Calculations on a vanadium-for-In substitution in IGZO in R3m, No. 160 (ordered structure, charge state +2, phonon-carrier scattering neglected, defect concentration 1×10²⁰ cm⁻³, directionally averaged) with PBEsol (partly with r2SCAN force constants) + T-matrix and Boltzmann transport (remark: the same calculation in r2SCAN missed its lab check on dopants that give free carriers; the defect's scattering is probably a little low; the change in the bonds probably reaches beyond the atoms calculated; the real, disordered material conducts heat much less well) yield a lattice thermal conductivity at 300 K with a boundary scattering length of 20 nm of 4.36 W/m·K, a lattice thermal conductivity at 300 K with a boundary scattering length of 100 nm of 7.03 W/m·K and a lattice thermal conductivity at 300 K with a boundary scattering length of 1000 nm of 11.7 W/m·K.
With r2SCAN, we obtain for Cu at the [0001] Σ13 (31-40) symmetric tilt grain boundary in hcp Ru (Ru-site substitution at the loosest site, GB area per solute 0.83 nm²) (remark: this method missed its lab check) an energy of the segregated solute minus that of the solute on a substitutional site in bulk Ru of -0.45 eV.
Calculations on F on C's site next to a vacancy of C in 4H-SiC in P63mc (4H polytype, charge -1, on the C site with 4 Si at 1.89 Å, atom: F with 1 Si at 1.62 Å, part of the defect) with r2SCAN yield a ground-state partial charge on fluorine from Bader analysis of -0.94 e.
Calculations on the gas-phase ligand exchange Ir(acac)(CO)2 + Si2H6 → IrH(CO)2 + CH3C(O)CHC(CH3)OSiH2SiH3 (acac: acetylacetonate) with r2SCAN-D4//ωB97X-D3(BJ) (remark: not checked against measurements) yield a H(TS) − ΣH(isolated starting reactants) at 298 K for step 2 of 2 on the singlet path of 92.3 kJ mol⁻¹.
With HSE06, we obtain for an As-for-Si substitution in β-trisilicon tetranitride in P6_3/m, No. 176 (charge 0, spin 1/2, about Cs symmetry, nucleus: Si with 4 N at 1.72 to 1.74 Å, 5.87 Å from the atom with the most spin, mean of 2 alike) (remark: this charge is never the stable one; the isotropic part lacks core polarization) an isotropic hyperfine constant a(²⁹Si) of -10.4 MHz and an anisotropic HF interaction constant b for ²⁹Si (defined by A∥ = a + 2b) of -0.66 MHz.
With rev-vdW-DF2, we obtain for an ordered monolayer of the aminosilane C15H35NSi (O-H* + R-SiMe2(NMe2) → O-SiMe2R* + HNMe2, R = undecyl) on hydroxylated α-Al2O3(0001) (15.3 bridging OH/nm²) (3.41 molecules/nm², 2 per cell) (remark: not checked against measurements) a SAM formation energy per molecule vs the unfunctionalized surface and gas-phase precursor (negative if exothermic) of -0.19 eV and a reaction energy per unit area relative to the uncoated surface and gas-phase molecules (negative = favorable) of -0.6 eV/nm².
Calculations on the gas-phase ion-pair dissociation e⁻ + CrOF3 → CrOF2⁺ + F⁻ + e⁻ with ωB97M-V//ωB97X-D3(BJ) (remark: not checked against measurements; the double hybrid and the other functionals disagree) yield a thermochemical threshold Eth(0 K) of 11.42 eV.
Calculations on adsorbed SiHN(CH3)2 on Si-terminated CoSi2(111) with r2SCAN+rVV10//rev-vdW-DF2 (remark: the same calculation in rev-vdW-DF2 missed its lab check) yield a formation energy referenced to gas-phase CH4, NH3, SiH4 and H2 of 0.26 eV.
Calculations on Cl at the Σ5 (310)[001] symmetric tilt grain boundary in fcc Cu (substituting for Cu 1.1 Å from the boundary plane, one solute atom per 0.81 nm²) with r2SCAN (remark: this method missed its lab check) yield an energy of the segregated solute minus that of the solute on a substitutional site in bulk Cu of -1.25 eV.
Calculations on the asymmetric 21.8° grain boundary (1 -5 3)/(1 -17 5) (Σ21) in fcc Al with PBEsol (remark: not checked against measurements; sensitive to the k-points) yield a γGB of 0.47 J/m^2.
Calculations on C replacing N at the 180° (21-30) DW in wurtzite-phase AlN (defect of charge -1, one per 81 Å² of domain wall, -2% biaxial strain at right angles to the polar axis, IDB* advancing by moving its pre-existing kinks (one every 2½ cells)) with PBEsol on r2SCAN+rVV10 geometries (remark: not checked against measurements; uncorrected for its images' field, which can attract the wall) yield an E_bind (defect–wall, positive when attractive) of 0.008 eV and an absolute value of the defect energy difference between the two domains of 0.000 eV.
Calculations on the band of the Si-N stretch of NH2 bonded to Si (mixed with the motion of the slab's own bonds; one mode per cell) at the reacting site after the step NH3(g) → NH2* + H* (at two bonded surface atoms (bare Si and bare Si)) on otherwise H-terminated Si(110) (cell area 1.3 nm²) with rev-vdW-DF2 (remark: the product may have lower forms) yield a harmonic frequency ω of 796 cm^-1.
With rev-vdW-DF2, we obtain for CH3CHOH(a) → CH3CHO(a) + H(a) on the Ir(111) facet (remark: not checked against measurements) a surface reaction energy ΔE, each adsorbate in its own cell of -0.01 eV.
Calculations on gaseous SnH3(OiPr) (name: trihydrido(isopropoxo)tin) with binary-encounter-Bethe (BEB) theory on Hartree-Fock orbitals with an ωB97M-V threshold (remark: not checked against measurements) yield a kiz (Maxwellian, Te = 2 eV) of 2.6e-16 m³/s, a kiz (Maxwellian, Te = 3 eV) of 2.4e-15 m³/s, a kiz (Maxwellian, Te = 5 eV) of 1.7e-14 m³/s and a kiz (Maxwellian, Te = 10 eV) of 9.5e-14 m³/s.
With r2SCAN ΔSCF, we obtain for a Zn atom (neighbours O at 1.93, 1.93, 1.97 and 2.00 Å; nearest metal Zn at 2.82 Å; 3.79 Å from the defect) at interstitial H (charge +1; as a hydroxyl; nearest metals Zn at 2.3 Å, Zn at 2.4 Å, Ga at 2.5 Å, In at 2.9 Å and In at 2.9 Å) in amorphous In-Ga-Zn oxide (In:Ga:Zn = 2:1:3) (remark: not checked against measurements; a learned potential made the glass; without the cell's charged background, about 0.2 eV higher per unit of positive charge) a Zn 2p chemical shift in binding energy, referenced to the average of all Zn sites in the defect-free film of 0.01 eV.
Calculations on an In atom (bonded to 6 O at 2.14 to 2.35 Å) in indium gallium oxide (amorphous, 2 In per 1 Ga) (no defects, quench #2) with r2SCAN with semicore states (remark: such values missed their lab check, which had only other elements; a learned potential made the glass) yield a ¹¹⁵In quadrupole coupling C_Q (eQV_zz/h) of 258 MHz.
With r2SCAN with spin–orbit coupling + Boltzmann transport with a constant mean free path, we obtain for CsCl-type ScCd (r2SCAN-relaxed structure) (remark: the same calculation in r2SCAN missed its lab check) a nH(295 K) from the magnitude of the mean Hall coefficient of 4.62 ×10²² cm⁻³ and a Hall mobility at 295 K normalized to a 1 nm mean free path of 1.14 cm2/V·s.
With B2GP-PLYP-D3(BJ)//ωB97X-D3(BJ), we obtain for the gas-phase dissociation InCl2(NMe3) → InCl(NMe3) + Cl (remark: not checked against measurements) a 0 K bond dissociation energy of 2.31 eV.
With HSE06, we obtain for interstitial C in monoclinic As2Se3 in P21/c (remark: a lower state may be missing; a charge may not be stable; this method missed its lab check) a transition level ε(0/-1) measured from the VBM of 1.22 eV, a transition level ε(0/-1) measured down from the CBM of 0.84 eV, a transition level ε(-1/-2) measured from the VBM of 1.43 eV and a transition level ε(-1/-2) measured down from the CBM of 0.62 eV.
With r2SCAN, we obtain for Ge on Si's site next to P on Si's site in alpha-quartz SiO2 in P3221 (charge +1) (remark: such values missed their lab check) an initial-state Si 2p core-level shift ΔEB with respect to the perfect crystal for the atom at 4.4 Å from the defect centre of 0.67 eV and an initial-state O 1s core-level shift ΔEB with respect to the perfect crystal for the atom at 4.7 Å from the defect centre of 0.68 eV.
Calculations on the elementary step CHC* + * → CH* + C* on Rh(111) with RPBE//rev-vdW-DF2 (remark: not checked against measurements) yield a surface reaction energy ΔE, each adsorbate in its own cell of -0.42 eV.
With HSE06, we obtain for a Ge-for-Hf substitution in hafnium zirconate in Pc, No. 7 (ordered alloy, ground-state structure in each charge state) (remark: the supercell may bias an open shell's anisotropy; not checked against measurements) a formation enthalpy change ΔHf of the defect (q = +1, EF = E_VBM) at -1.5% hydrostatic volumetric strain of -3 meV, a formation enthalpy change ΔHf of the defect (q = +1, EF = E_VBM) at +1.5% hydrostatic volumetric strain of -19 meV, a strain-induced shift in formation energy under -2% in-plane biaxial strain on (001), q = +1, EF = E_VBM of -62 meV, a strain-induced shift in formation energy under +2% in-plane biaxial strain on (001), q = +1, EF = E_VBM of -106 meV, a strain-induced shift in formation energy for charge state q = +1 with EF at the valence band maximum, uniaxial stress along [100], ε = -1% of 37 meV and a strain-induced shift in formation energy for charge state q = +1 with EF at the valence band maximum, uniaxial stress along [100], ε = +1% of -57 meV.
Calculations on an adsorbed molybdenum cluster of 5 atoms on single-layer WSe2 (lowest-energy structure found, unreacted with the surface) with PBEsol (remark: the same calculation in r2SCAN+rVV10 missed its lab check) yield an energy gain per atom on clustering of isolated adatoms (positive if clustering is favourable) of 3.14 eV, an excess energy per atom relative to the bulk metal of 3.02 eV and a binding energy per atom relative to free atoms (positive = bound) of 4.10 eV.
Calculations on a Li interstitial in 2H-molybdenum(IV) sulfide in P6_3/mmc, No. 194 with DD-RSH-CAM + a hydrogenic model with r2SCAN's band mass (remark: a lower state may be missing; this method missed its lab check) yield a transition level ε(+1/0) measured from the VBM of 1.38 eV and a transition level ε(+1/0) measured down from the CBM of 0.09 eV.